Computed values

* Zr2ZnSi in Amm2: HSE06 average DOS within approximately ±0.4 eV of the Fermi level 0.473 states/eV per atom
* Sc5As3 in P63/mcm, V_As⁰ center, calculated in a cell of 32 atoms: HSE06 average DOS within approximately ±0.4 eV of the Fermi level 0.630 states/eV per atom
* Os4YLa in F-43m, V_La⁰ center, calculated in a cell of 48 atoms: r2SCAN+SOC average DOS within approximately ±0.4 eV of the Fermi level 1.005 states/eV per atom
* alpha-tantalum hemicarbide: PBEsol average DOS within approximately ±0.4 eV of the Fermi level 0.299 states/eV per atom
* CoFe3Ta2 in R-3m: BEEF-vdW average DOS within approximately ±0.4 eV of the Fermi level 1.289 states/eV per atom, spin polarization ratio near the Fermi energy -18.74 %, largest atomic spin magnetic moment 1.560 μ_B
* Pt2IrY3Mg3 in P31m, V_Pt⁰ center, calculated in a cell of 27 atoms: PBEsol average DOS within approximately ±0.4 eV of the Fermi level 0.696 states/eV per atom
* GaTaHfC in P-3m1: r2SCAN average DOS within approximately ±0.4 eV of the Fermi level 0.302 states/eV per atom
* V3B2 in P4/mbm, F_B center, 1/12 substitution: r2SCAN+SOC average DOS within approximately ±0.4 eV of the Fermi level 0.386 states/eV per atom
* Al2Cu3CoHf2 in P3m1, V_Co⁰ center, calculated in a cell of 32 atoms: PBEsol average DOS within approximately ±0.4 eV of the Fermi level 0.518 states/eV per atom
* EuGe2-type barium disilicide, Sc_Ba center, Sc doping level: 16.7%: r2SCAN+SOC average DOS within approximately ±0.4 eV of the Fermi level 0.273 states/eV per atom
* Si2CGe in Pmm2: PBEsol average DOS within approximately ±0.4 eV of the Fermi level 0.171 states/eV per atom
* Ba6In2O in P21/c: LDA average DOS within approximately ±0.4 eV of the Fermi level 0.924 states/eV per atom
* Sn6Te4S5 in P1: r2SCAN+rVV10 average DOS within approximately ±0.4 eV of the Fermi level 0.373 states/eV per atom, alloy formation enthalpy from the R-3m parent compounds Sn2Te3 and Sn2S3 29.62 meV per atom
* Sn2Sc2Mg in P4/mbm, Sc_Sn⁰ center, calculated in a cell of 30 atoms: r2SCAN average DOS within approximately ±0.4 eV of the Fermi level 0.604 states/eV per atom
* Al8Mn4Sc in C2/m, Zn_Al center (12-fold site), 1/16 substitution: PBEsol average DOS within approximately ±0.4 eV of the Fermi level 0.694 states/eV per atom
* Ga3In3AsSb5 in Cm, In_Ga⁰ center (next to 4 Sb), calculated in a cell of 36 atoms: r2SCAN average DOS within approximately ±0.4 eV of the Fermi level 0.053 states/eV per atom